DFT-PBE run on O2Zr (No. 137), (001)-plane biaxial strain: -1.5% finished: static relative permittivity = 56; vs measured: unstrained O2Zr (tetragonal, P42/nmc): static permittivity = 26 (ceramic, 298 K, at 100 kHz)
DFT-PBE run on B1 BrRb, (110)-plane biaxial strain: -1.5% finished: static relative permittivity = 5; vs measured: unstrained BrRb (rock salt, Fm-3m): static permittivity = 5
DFT-PBE run on ordered ZnTe0.25Se0.75 (No. 215), P = 4 GPa (remark: doubtful) finished: static relative permittivity = 10
DFT-PBEsol run on O2Sn (No. 122) finished: static relative permittivity = 6; vs measured: O2Sn (cassiterite, P42/mnm): static permittivity = 14 (natural mineral, dielectric-liquid separation method)
DFT-r2SCAN run on BBa3O3P (No. 194), (0001)-plane biaxial strain: +2% finished: static relative permittivity = 16
DFT-PBEsol run on C3Si (No. 115), (001)-plane biaxial strain: +4.5% finished: static relative permittivity = 9
DFT-PBE run on InO3Sc (No. 194), cell parameters taken from InAlO3 finished: static relative permittivity = 15
DFT-PBEsol run on ordered Mg0.5Zn0.5SnO3 (No. 146), P = 8 GPa finished: static relative permittivity = 11
DFT-r2SCAN run on ordered Mg0.4Cd0.2Zn0.4Se (No. 44) finished: static relative permittivity = 8
DFT-PBEsol run on BeS4Zn3 (No. 156) finished: static relative permittivity = 9
DFT (LDA) run on O2Ti (No. 152), cell parameters taken from GeO2 finished: static relative permittivity = 10; vs measured: unstrained O2Ti (rutile, P42/mnm): static permittivity = 85 (ceramic, 99.5% O2Ti)
PBE+D3(BJ) run on N2SiZn (No. 160) (remark: doubtful) finished: static relative permittivity = 11